1. h-BN [P6_3/mmc], N_B–C_B pair, at the measured lattice, charge 0, spin 1/2, about C1 symmetry, nucleus: N with 1 N at 1.40 Å and 2 B at 1.43 to 1.47 Å, 1.4 Å from the atom with the most spin: HSE06 smallest-magnitude principal value of the ¹⁴N hyperfine tensor 1.67 MHz, ¹⁴N HFC principal value A_ii (second largest in magnitude) -5.67 MHz, largest-magnitude principal component of the nitrogen-14 hyperfine interaction -6.59 MHz, core polarisation term of the ¹⁴N isotropic HFCC -1.63 MHz
2. wurtzite GaN [P63mc], Al on Ga's site next to Li on Ga's site, charge -1, spin 1/2, about C1 symmetry, nucleus: N with 3 Ga at 1.94 Å, with the most spin: HSE06 smallest-magnitude principal value of the ¹⁴N hyperfine tensor -6.52 MHz, ¹⁴N HFC principal value A_ii (second largest in magnitude) -6.53 MHz, largest-magnitude principal component of the nitrogen-14 hyperfine interaction 103 MHz, core polarisation term of the ¹⁴N isotropic HFCC -37.1 MHz
3. wurtzite AlN, Pd_Al, charge -1, spin 1, about Cs symmetry, nucleus: N with 4 Al at 1.90 to 1.91 Å, 3.04 Å from the atom with the most spin: HSE06 smallest-magnitude principal value of the ¹⁴N hyperfine tensor 3.36 MHz, ¹⁴N HFC principal value A_ii (second largest in magnitude) 3.50 MHz, largest-magnitude principal component of the nitrogen-14 hyperfine interaction 5.86 MHz, core polarisation term of the ¹⁴N isotropic HFCC -0.69 MHz
4. beta-Si3N4 [P6_3/m], P_Si–Ge_Si pair, charge 0, spin 1/2, about C1 symmetry, nucleus: N with 2 Si at 1.66 to 1.69 Å and 1 Ge at 1.88 Å, 1.88 Å from the atom with the most spin: HSE06 (remark: this charge is never the stable one) smallest-magnitude principal value of the ¹⁴N hyperfine tensor 70.7 MHz, ¹⁴N HFC principal value A_ii (second largest in magnitude) 71.1 MHz, largest-magnitude principal component of the nitrogen-14 hyperfine interaction 90.4 MHz, core polarisation term of the ¹⁴N isotropic HFCC -5.11 MHz
5. rutile GeO2 [P42/mnm], F on O's site next to N on O's site, charge +1, spin 1/2, about C2v symmetry, nucleus: N with 3 Ge at 1.89 to 1.97 Å, part of the defect and with the most spin: HSE06 smallest-magnitude principal value of the ¹⁴N hyperfine tensor -6.82 MHz, ¹⁴N HFC principal value A_ii (second largest in magnitude) -7.08 MHz, largest-magnitude principal component of the nitrogen-14 hyperfine interaction 121 MHz, core polarisation term of the ¹⁴N isotropic HFCC -43.7 MHz
6. Si2N2O [Cmc21], F on O's site next to P on Si's site, charge -1, spin 1/2, about C1 symmetry, nucleus: N with 2 Si at 1.66 to 1.67 Å and 1 P at 2.13 Å, 2.13 Å from the atom with the most spin: HSE06 (remark: this charge is never the stable one) smallest-magnitude principal value of the ¹⁴N hyperfine tensor 56.3 MHz, ¹⁴N HFC principal value A_ii (second largest in magnitude) 56.6 MHz, largest-magnitude principal component of the nitrogen-14 hyperfine interaction 72.8 MHz, core polarisation term of the ¹⁴N isotropic HFCC -4.48 MHz